Calculations on MoF6 adsorbate on the clean (100) surface of copper (undissociated, 0.99 molecules/nm²) with rev-vdW-DF2 yield a shortest adsorbate–surface F–Cu distance of 2.09 Å.